| compound | symmetry | case | functional | remark | result | measured |
|---|---|---|---|---|---|---|
| Ba3Ga2O6 | #139 | - | SCAN | - | direction-averaged hole mass mh (harmonic mean) 1.202 m_e | - |
| Zr2Ni4GaSb | #164 | - | HSE06 | - | calculated bandgap energy 0.00 eV | - |
| NbCoSi | #216 | - | PBEsol | - | direction-averaged hole mass mh (harmonic mean) 0.545 m_e; shear modulus (VRH average) 114.1 GPa; isotropic Young's modulus in the Voigt–Reuss–Hill (VRH) scheme 289.9 GPa; elastic modulus C11 363.3 GPa; elastic modulus C12 133.2 GPa | - |
| BAl3P2As2 | Cmm2 | - | HSE06 | - | calculated bandgap energy 1.40 eV | - |
| ordered In0.5Ga0.5P0.25As0.75 | #216 | - | r²SCAN | - | volume per atom 24.9 Å³/atom | - |
| ScSe | #194 | - | PBEsol | - | bulk modulus B0 91 GPa | - |
| BaIrF6 | #166 | under uniaxial strain of +3% in the [11-20] direction | PBEsol | - | magnetic moment 0.12 μ_B/atom | - |
| CrMn2Co | #225 | biaxially strained by +2.4% in the (110) plane | LDA | doubtful | volume per atom 11.0 Å³/atom | - |
| Cu3POSe3 | #8 | - | PBEsol | doubtful: the gap is so narrow that the bands may be inverted | direction-averaged hole mass mh (harmonic mean) 0.556 m_e | - |
| Rb3NbO4 | #121 | +4.5% (100) biaxial strain, out-of-plane dimension fixed | PBEsol | doubtful | direction-averaged hole mass mh (harmonic mean) 4.245 m_e | - |
| BeAs2 | C2/c | +1.6% biaxial strain in the (001) plane, other dimensions held | r²SCAN | - | calculated bandgap energy 0.58 eV | - |
| SrGe2Te3 | #164 | - | OFR2 | - | volume per atom 29.3 Å³/atom | - |
| BaSn2Te3 | #164 | under uniaxial strain of -1.2% in the [0001] direction | r²SCAN | - | calculated smallest direct gap 0.798 eV | - |
| Si2C3 | #74 | +2.4% (010) biaxial strain, out-of-plane dimension fixed | HSE06+D3(BJ) | - | calculated bandgap energy 0.00 eV | - |
| Zn2SiO4 phase II | - | pressurized to 5 GPa | HSE06 | - | calculated smallest direct gap 4.890 eV | Zn2SiO4 (willemite, R-3) at ambient pressure: band gap 5.4 eV |
| Gd2AgZn | P4/mmm | +1% biaxial strain in the (001) plane | r²SCAN | - | volume per atom 23.8 Å³/atom | - |